DFT results

We ran PBEsol on In substituting for Pd (3-fold site) in Sr2Pd4As3 (I-4m2) (1 in 20) and found that its electronic density of states near the Fermi level (within about 0.4 eV) is 0.399 states/eV per atom.